{"compound": "Al₄LiY", "space_group": "P3̄m1", "method": "PBEsol", "elastic tensor component C33 [GPa]": 116.1, "elastic tensor component C44 [GPa]": 30.50, "Hill-averaged Poisson ratio": 0.247, "longitudinal sound speed in the polycrystalline material [km s⁻¹]": 6.314, "transverse acoustic velocity vT in polycrystalline form [km s⁻¹]": 3.658, "Debye temperature (elastic) [K]": 453.1}